r²SCAN gives a Pb-on-Sn substitution (site 3 of 3) in BiSe6Sn5 [C2/m, No. 12] (1 out of 20) (remark: doubtful: the cells may differ in a second way, such as a distortion that only some of them made, so their differences needn't come from the stated change) a substitution energy of -0.53 eV.